First-principles data

Within DFT-PBE, Co₂GePt₂Si (space group P3m1, #156) is found to have a net magnetization of 0.18 μ_B/atom.